Q: What does G0W0@ωB97X-D3(BJ)//ωB97X-D3(BJ) give for gaseous BF2Cl (name: chlorodifluoroborane) (remark: not checked against measurements)?
A: The ionisation energy of occupied level 8, counted from the highest, degenerate levels grouped is 20.8 eV, the ionisation energy of occupied level 9, counted from the highest, degenerate levels grouped is 26.7 eV, the ionisation energy of occupied level 10, counted from the highest, degenerate levels grouped is 38.7 eV and the ionisation energy of occupied level 11, counted from the highest, degenerate levels grouped is 39.5 eV.

Task: estimate the G0W0@ωB97X-D3(BJ)//ωB97X-D3(BJ) result for gaseous GaBr3(OMe2) (name: tribromo(dimethyl ether)gallium) (remark: not checked against measurements).
Answer: ionisation energy of occupied level 8, counted from the highest, degenerate levels grouped 13.8 eV, ionisation energy of occupied level 9, counted from the highest, degenerate levels grouped 15.0 eV, ionisation energy of occupied level 10, counted from the highest, degenerate levels grouped 15.2 eV, ionisation energy of occupied level 11, counted from the highest, degenerate levels grouped 15.7 eV, ionisation energy of occupied level 12, counted from the highest, degenerate levels grouped 17.8 eV and ionisation energy of occupied level 13, counted from the highest, degenerate levels grouped 17.9 eV

Task: estimate the G0W0@ωB97X-D3(BJ)//ωB97X-D3(BJ) result for gaseous Cl2O (name: dichlorine monoxide) (remark: not checked against measurements).
Answer: ionisation energy of occupied level 8, counted from the highest, degenerate levels grouped 24.2 eV, ionisation energy of occupied level 9, counted from the highest, degenerate levels grouped 27.2 eV and ionisation energy of occupied level 10, counted from the highest, degenerate levels grouped 34.0 eV

Q: What does G0W0@ωB97X-D3(BJ)//ωB97X-D3(BJ) give for gaseous ZnMe(nPr) (name: methyl(propyl)zinc) (remark: not checked against measurements)?
A: The ionisation energy of occupied level 8, counted from the highest, degenerate levels grouped is 14.9 eV, the ionisation energy of occupied level 9, counted from the highest, degenerate levels grouped is 15.4 eV, the ionisation energy of occupied level 10, counted from the highest, degenerate levels grouped is 16.4 eV, the ionisation energy of occupied level 11, counted from the highest, degenerate levels grouped is 16.6 eV, the ionisation energy of occupied level 12, counted from the highest, degenerate levels grouped is 19.1 eV and the ionisation energy of occupied level 13, counted from the highest, degenerate levels grouped is 21.5 eV.

Task: estimate the G0W0@ωB97X-D3(BJ)//ωB97X-D3(BJ) result for gaseous InHFCl (name: chlorofluorohydridoindium) (remark: not checked against measurements).
Answer: ionisation energy of occupied level 8, counted from the highest, degenerate levels grouped 24.4 eV, ionisation energy of occupied level 9, counted from the highest, degenerate levels grouped 26.1 eV, ionisation energy of occupied level 10, counted from the highest, degenerate levels grouped 26.4 eV and ionisation energy of occupied level 11, counted from the highest, degenerate levels grouped 34.8 eV

Task: estimate the G0W0@ωB97X-D3(BJ)//ωB97X-D3(BJ) result for gaseous Ga(OAc)3 (name: tris(acetato)gallium) (remark: not checked against measurements).
Answer: ionisation energy of occupied level 8, counted from the highest, degenerate levels grouped 14.7 eV, ionisation energy of occupied level 9, counted from the highest, degenerate levels grouped 14.8 eV, ionisation energy of occupied level 10, counted from the highest, degenerate levels grouped 16.1 eV, ionisation energy of occupied level 11, counted from the highest, degenerate levels grouped 16.2 eV, ionisation energy of occupied level 12, counted from the highest, degenerate levels grouped 16.3 eV and ionisation energy of occupied level 13, counted from the highest, degenerate levels grouped 16.7 eV